Simulation summary

amorphous In-Zn-O with In:Zn = 5:1, In atom (neighbours O at 2.08, 2.13, 2.18 and 2.24 Å; H at 1.80 Å; nearest metal Zn at 3.10 Å; 1.8 Å from the defect) at two interstitial H from a split H2 (charge 0; as one H on metal and a hydroxyl; the metals nearest to either H are In at 1.8 Å, Zn at 2.3 Å, In at 2.6 Å, In at 2.8 Å and In at 3.2 Å); r2SCAN meta-GGA (remark: not checked against measurements; a learned potential made the glass; with the core hole its sign may differ); initial-state In 1s binding-energy shift (relative to its element's mean in the defect-free film): -0.31 eV; initial-state In 1s binding-energy shift (relative to the same atom without the defect): -0.64 eV
PH3 adsorbed on bare Si(111), with adatoms and rest atoms (2×2), coverage 0.65 per nm², intact; r²SCAN+rVV10 (remark: the gap nearly closes, so it's sensitive to the cell and method; some Bader basins are ill defined); net Bader charge on the adsorbate: 0.02 e
reactant complex of the gas-phase protolysis TaH3Cp2 + CH3CH2OH → TaH2(CH3CH2O)Cp2 + H2, spin multiplicity 1; ωB97M-V//ωB97X-D3(BJ) (remark: not checked against measurements); enthalpy at 298 K relative to the separated reactants: -27.5 kJ/mol
cobalt (Co) [P6₃/mmc], step running along [1̄21̄0] that results from misorientation towards (0001) on the (101̄1) surface, 10-fold coordinated Co atom (cutoff 2.92 Å) on the unreconstructed (101̄2) vicinal surface, monolayer-high steps, 5.5 Å wide terraces with closely spaced top two planes, edge termination second lowest in PBEsol energy, with 7-fold coordinated Co as its least coordinated atom; DFT (PBEsol); outward displacement from the bulk site (normal to the vicinal surface): 0.05 Å; mean change in its bond lengths from the bulk: -0.2 %; centre of its occupied d states (relative to the Fermi level): -2.12 eV; atomic magnetic moment: 1.67 μB
reaction CH3OH* → CH3* + OH* on Ru(0001) precovered with 3.1 Me-amd per nm², 1.59 nm² cell, Me-amd: N,N'-dimethylacetamidinate; rev-vdW-DF2 (remark: this method missed its lab check on clean surfaces' barriers; the barrier may be too low, as DFT didn't follow the whole path); activation barrier from the adsorbed reactant: 1.55 eV; reverse activation barrier from the separately adsorbed products: 2.33 eV; energy of the transition state relative to the gas-phase reactant: 1.26 eV
bare W(110), surface W atom (bonded to 10 W, and to I of the adsorbate; level with the adsorbate-free surface's top heavy atom; one of 6 alike) beside reacted TiI4 (split into I3Ti (on W) and I (on W)), coverage 0.88 per nm²; PBEsol ΔSCF on r²SCAN+rVV10 geometries (remark: its lab check passed, but had no case like this; other products may be lower); core-level W 4f7/2 binding energy (from the Fermi level, calibrated to one measured line): 31.18 eV; core-level W 4f7/2 binding-energy shift (relative to the substrate's own line): -0.21 eV
amorphous phase of La₂Hf₂O₇, reaction La-O + NH3 → La-NH2 + H-O of one molecule with one La-O bond, site: one bond selected for low TS energy, length: 2.43 Å, attacked La neighbours: 5 O, leaving O neighbours: 1 Hf + 2 La, angles to the bond at O: 118°, 129°; PBE0-D3(BJ) on r²SCAN+rVV10 geometries (remark: barely checked against measurements; a learned potential made the glass; other bonds change too; probably about 0.2 eV too low, to judge by coupled cluster on molecules; the search is unsure in glasses with a metal; the attacked bond doesn't fully break); transition-state energy (relative to the free gas and the empty glass): 0.11 eV; activation barrier (from the molecule's lowest state beside the bond): 0.26 eV
gallium nitride (GaN), complex formed by a Ge-on-Ga substitution and a Fe-on-Ga substitution, charge +1, spin 5/2, about Cs symmetry, nucleus: Ga with 4 N at 1.93 to 1.99 Å, 3.18 Å from the atom with the most spin, mean of 2 alike; HSE06 hybrid DFT (remark: the isotropic part lacks core polarization); isotropic ⁶⁹Ga hyperfine coupling a: 6.86 MHz; axial ⁶⁹Ga hyperfine coupling b (A∥ = a + 2b): 1.05 MHz
clean c-TaN(100) with a distorted structure, Si atom (bonded to 4 O, and to N of the surface) of intact adsorbed Si(OEt)4, adsorbate coverage of 0.65 per nm²; r²SCAN on r²SCAN+rVV10 geometries (remark: the thin slab distorts; the surface is metastable, as it has a lower form; the hole is probably overscreened in this small cell); Bader charge of Si (with the core hole, counting its charge): 3.00 e; adsorbate's gain of Bader electrons with the core hole (which overstates the charge transfer): 0.77
heterostructure of SiO₂ on 4H-SiC with (11̄00) substrate orientation, Si atom (bonded to 4 C at 1.84 to 1.93 Å; 2.1 Å from the defect's centre; 1.1 Å into the 4H-SiC from the interface) at interstitial H (charge -1; 1.7 Å into the 4H-SiC from the interface) in a stack; PBEsol ΔSCF on HSE06 geometries (remark: atoms' shifts narrowly missed their lab check; one small model of the interface; the frozen core made Si's shifts 12% too large in test molecules); core-level Si 2p binding-energy shift (relative to the mean line inside the 4H-SiC without the defect): -0.46 eV; initial-state part of the Si 2p shift (relative to the mean line inside the 4H-SiC without the defect): -0.61 eV; final-state (screening) part of the Si 2p shift (relative to the mean line inside the 4H-SiC without the defect): 0.15 eV
SiHI2 adsorbed on Si-terminated MnP-type RhSi(011) (axes b < a < c) precovered with 4.4 CH2CHCH2 per nm², 1.58 nm² cell; rev-vdW-DF2 (remark: the layer rearranges into a higher form than its reference, and a lower one may exist); net Bader charge on the adsorbate: 0.23 e; work function change on adsorption: 0.00 eV; highest harmonic wavenumber of the adsorbate: 1524 cm-1
amorphous InGaZnO₄ generated with a cooling rate of 3 K/ps, In atom (bonded to 5 O; 2.65 Å from the defect) at an O vacancy holding two H (charge +2; as one H on metal and a hydroxyl; the missing O was bonded to 2 In and 2 Zn; nearest metals In at 2.1 Å, In at 2.1 Å, Zn at 2.2 Å, Zn at 2.5 Å and Ga at 3.4 Å); LAK on r²SCAN geometries (remark: such values missed their lab check, which had only other elements; a learned potential made the glass); quadrupole coupling C_Q of ¹¹⁵In: -271 MHz
clean Pt(111), C atom (in C12H9Co2O6; bonded to O and Co, and to Pt of the surface; one of 4 alike) of reacted dicobalt hexacarbonyl tert-butylacetylene (split into C12H9Co2O6 (on Pt) and H (on Pt)), adsorbate coverage of 0.94 per nm²; RPBE ΔSCF on r²SCAN+rVV10 geometries (remark: not checked against measurements; other products may be lower); core-level C 1s binding-energy shift (relative to C bonded to O and Co in gaseous CCTBA, a mean over 6 such atoms, after adding the adsorbate-free surface's work function): -1.79 eV
4H-silicon carbide, complex formed by a Si vacancy defect and a Mg-on-Si substitution, Si(h) and Si(k) sites, total magnetization 2 μ_B (q = -2) and 3 μ_B (q = -3); r2SCAN meta-GGA (remark: the same atoms are lower as another defect; the spin is unsure; may be a broken-symmetry spin state; the pair isn't bound at some charges; this method missed its lab check); transition level above valence band (-2/-3): 1.77 eV; transition level below conduction band (-2/-3): 0.84 eV
amorphous SiO₂ with 4.1 Si-CH₃ groups/nm², C atom (in a molecule with no bond to the surface; bonded to 2 H, O and C; one of 3 alike) of intact adsorbed (3-aminopropyl)triethoxysilane, adsorbate coverage of 0.69 per nm²; r²SCAN ΔSCF on r²SCAN+rVV10 geometries (remark: not checked against measurements; one small patch, and a learned potential made the glass); core-level C 1s binding-energy shift (relative to C bonded to 2 H, O and C in gaseous APTES): -0.30 eV; initial-state part of the C 1s shift (relative to C bonded to 2 H, O and C in gaseous APTES): 0.24 eV
oxygen vacancy near the HfO₂/GaN(0001) interface, 0.8 Å into the amorphous HfO2 from interface 1, the Ga face, (0001), of GaN against HfO2, at a site bonded to 1 Ga + 2 Hf, Fermi level at the VBM of GaN, against O2 molecules; HSE06 hybrid DFT (remark: one site in one model; includes a wider rearrangement of the stack; not converged with the cell's size; a lower structure may be missing; not checked against measurements); formation energy (charge +2): 0.81 eV
single interstitial Si atom in a-W₅₀Si₂₀N₃₀, initial guess: largest voids, structure relaxed, mean across sites; RPBE on r²SCAN geometries (remark: the same calculation in r2SCAN missed its lab check; a learned potential made the glass; the glass settled further at some sites; some hops don't start from their lowest state; single hops understate the barrier to diffusion); barrier of the easiest single hop: 0.74 eV; solution energy at the easiest hop's saddle (against bulk Si): 1.40 eV
amorphous In-Ga-Zn oxide (In:Ga:Zn = 3:1:1), Zn atom (bonded to 4 O at 1.89 to 2.09 Å), defect-free, quenched sample 7; HSE06 on r²SCAN geometries (remark: such values missed their lab check; a learned potential made the glass); quadrupole coupling C_Q of ⁶⁷Zn: 27.1 MHz
Al₂SbAs [P4̄m2], Cr interstitial defect, ordered phase of the alloy; r²SCAN+rVV10 with HSE06 band edges (remark: a lower state may be missing; such peaks were too low in GaN); emission peak if radiative (electron capture at charge +2): 0.88 eV
HfO₂(001) (monoclinic, clean surface), Cl atom (bonded to B, and to 2 Hf of the surface; one of 2 alike) of intact adsorbed BCl3, adsorbate coverage of 0.95 per nm²; PBEsol ΔSCF on r²SCAN+rVV10 geometries (remark: its lab check passed, but had no case like this; the surface is metastable, as it has a lower form; at best metastable, as a reacted form is lower; a bond of the surface opens); core-level Cl 2p3/2 binding energy (from the vacuum level of the adsorbate-free surface, calibrated to one measured line): 205.21 eV
the reaction AlCpCl* → Al(Cp)* + Cl* on Al/Ru-terminated RuAl(110); rev-vdW-DF2 (remark: this method puts whole depositions too far uphill; an adsorbate's ring lies on the surface, and has nearly left its metal); reaction energy (each species adsorbed separately): 0.40 eV
a 2-atom Mg cluster on hydroxylated α-Al2O3(0001), with 15.3 bridging OH per nm², unreacted with the surface; r²SCAN+rVV10 (remark: this method missed its lab check; the flat form isn't level); energy of the heaped or upright form less the flat-lying form: -0.02 eV
indium phosphide (InP), W-on-In substitution, uncharged, spin moment 1 μB per defect, 1e20 defects per cm³, 300 K, single-mode relaxation time approximation; r²SCAN + T-matrix and Boltzmann transport (remark: this method missed its lab check; leaves out scattering by the defect's spin or reorientation; sensitive to a small gap between the defect's levels); phonon frequency (below which 50% of the heat is carried): 1.2 THz; phonon mean free path (below which 50% of the heat is carried): 510 nm
monoclinic zirconia, complex formed by a Nb-on-Zr substitution and a Cl-on-O substitution, charge +1, spin 1/2, on the O site with 3 Zr at a mean 2.09 Å, about C1 symmetry, nucleus: O with 1 Nb at 2.10 Å and 3 Zr at 2.17 to 2.27 Å, 2.1 Å from the atom with the most spin; r²SCAN on HSE06 geometries; quadrupole coupling eQVzz/h of ¹⁷O: 1.14 MHz; net spin on the atom (in its Voronoi cell): 0.025 electrons
Si₂H₆ on Si-terminated TaSi₂(101̄2) with 3.9 preadsorbed N(CH₃)₂ per nm², lateral cell area: 1.53 nm²; rev-vdW-DF2 (remark: an adsorbed state may be short-lived); net Bader charge on the adsorbate: 0.00 e; work function change on adsorption: 0.05 eV; highest harmonic wavenumber of the adsorbate: 2163 cm-1
the gas-phase protolysis Rh(MeCp)(chd) + N2H4 → Rh(NH2NH)(chd) + MeCpH, MeCpH: 1-methylcyclopentadiene, chd: 1,3-cyclohexadiene; transition-state theory with Eckart tunneling on ωB97M-V//ωB97X-D3(BJ) (remark: this method missed its lab check on rates); log10 of the reaction probability per collision (100 °C, high-pressure limit): -27.1; log10 of the reaction probability per collision (200 °C, high-pressure limit): -22.6; log10 of the reaction probability per collision (300 °C, high-pressure limit): -19.6; log10 of the reaction probability per collision (400 °C, high-pressure limit): -17.4
Pca2_1 ZrO₂:(Y,Gd) with 3.12% Y and 3.12% Gd on the cation sublattice and 1.56% charge-compensating V_O on the O sublattice, stress-free, one Zr₃₀YGdO₆₃ SQS, monodomain, 1 = long axis, 3 = polarization direction with fluorite as the nonpolar reference; DFT-LDA (remark: not checked against measurements); elastic constant C11: 380 GPa; elastic constant C22: 378 GPa; elastic constant C33: 366 GPa; elastic constant C23: 130 GPa; elastic constant C13: 130 GPa; elastic constant C12: 162 GPa
protonolysis channel of the gas-phase HfCl₄ + (CH₃)₃CNH₂ reaction leading to Hf((CH₃)₃CNH)Cl₃ + HCl; ωB97M-V//ωB97X-D3(BJ) (remark: this method missed its lab check on transition metals' reaction enthalpies); reaction enthalpy at 298 K: 60.3 kJ/mol; Gibbs energy of reaction at 100 °C and 1 bar: 64.9 kJ/mol; Gibbs energy of reaction at 200 °C and 1 bar: 66.8 kJ/mol; Gibbs energy of reaction at 300 °C and 1 bar: 68.7 kJ/mol; Gibbs energy of reaction at 400 °C and 1 bar: 70.5 kJ/mol
hafnium carbide (HfC) [Fm3̄m], neutral Hf vacancy defect; r2SCAN meta-GGA (remark: not checked against measurements; the vacancy reconstructs); formation energy (against bulk Hf): 9.13 eV
the reaction SiH2I2* → SiHI2* + H* on Si-terminated tetragonal WSi2(112) precovered with 9.6 CO per nm², 1.24 nm² cell; harmonic transition-state theory on r²SCAN+rVV10//rev-vdW-DF2 (remark: the same calculation in rev-vdW-DF2 missed its lab check on clean surfaces' barriers; the surface itself rearranges; the layer rearranges into a lower form than its reference; an adsorbed state may be short-lived; the layer has a lower arrangement that the search missed; counts from the reactant's rearranged layer; the search may have missed a lower arrangement of the layer; may include a further rebuilding of the surface; the layer is metastable; only an estimate, as no saddle converged); log10 of the forward rate constant in s⁻¹ (200 °C): -11.5; log10 of the forward rate constant in s⁻¹ (300 °C): -7.3; log10 of the forward rate constant in s⁻¹ (400 °C): -4.3
amorphous phase of SnO₂, one He atom, at one cell's bottleneck, in a ring of 5 Sn and 5 O atoms, centred 1.83 Å from the nearest atom of the undisturbed glass, closest contact He to O 2.13 Å; rev-vdW-DF2 on r²SCAN+rVV10 geometries (remark: not checked against measurements; a learned potential made the glass); barrier to permeation (highest point of the easiest path through the glass, relative to the free gas): 1.13 eV; barrier to diffusion (highest point of the easiest path through the glass, relative to the lowest site): 0.98 eV
2H-molybdenum diselenide, Rh-on-Mo substitution; DD-RSH-CAM; emission width at 300 K (hole capture at charge -1): 0.19 eV